First-principles data

| Compound | Space group | System | Functional | Result |
|---|---|---|---|---|
| SnGeSi2O8 | C2 | ε_[100] = -1.6%, uniaxial | r²SCAN | lattice constant a 7.002 Å; lattice constant b 7.118 Å; lattice constant c 7.197 Å; density 3.477 g/cm³; mean distance to the nearest neighbour 1.660 Å; shortest distance from Si to its first shell of neighbours 1.623 Å |
| zinc-blende ZrC | - | - | HSE | calculated smallest direct gap 0.829 eV |